Calculated properties

* YCu₂Ga₂(100) surface (P4/nmm), 8.1 Å film: HSE06 hybrid DFT calculated band gap Eg 0.00 eV